Calculated properties

| Crystal | Symmetry | Case | Method | Remark | Result |
|---|---|---|---|---|---|
| Ba2MgS2BrCl | I4mm | - | rev-vdW-DF2 | doubtful: the cell isn't fully relaxed | formation energy -2.22 eV/atom |
| GaAlTe2Se | Cc | - | r²SCANh+SOC | - | calculated band gap 2.18 eV |
| Cs2Cd2SnTe4 | C2/m | - | MS0 | - | calculated smallest direct gap 1.368 eV |
| AlLaPtAu | R3m | - | r²SCAN | - | formation energy -0.99 eV/atom |
| Ca2PtAuP2 | P-6m2 | +3% biaxial strain in the (001) plane | GGA-PBEsol | without LO-TO splitting | highest zone-center phonon frequency 309 cm-1 |
| CuIn3Sb2Te2 | P-4m2 | - | LDA | - | volume 31.1 Å³/atom |
| BaB2ZrS3O3 | P1 | - | WC | - | calculated band gap 2.31 eV |
| SnHg2MgTe4 | I-4 | - | GGA-PBEsol | doubtful | mean electronic relative permittivity 11.81; long-wavelength refractive index (mean over directions) 3.437 |
| CaTaN2 | R-3m | - | PET-OMat-S (machine-learned potential) | without LO-TO splitting | highest zone-center phonon frequency 596 cm-1 |
| Na2NbO3F | I4mm | - | GGA-PBEsol | - | formation energy -2.55 eV/atom |
| Mo2Zn | P-3m1 | - | MS2 | - | formation energy 0.07 eV/atom |
| MgAlIn2 | I-4m2 | - | GGA-PBEsol | - | density of states within about 0.2 eV of the Fermi level 0.404 states/eV per atom; mean Fermi velocity 12.52 10⁵ m/s; shear modulus (Hill average) 13.03 GPa; Young's modulus (Hill average) 35.95 GPa; elastic constant C11 64.97 GPa; elastic constant C12 40.16 GPa |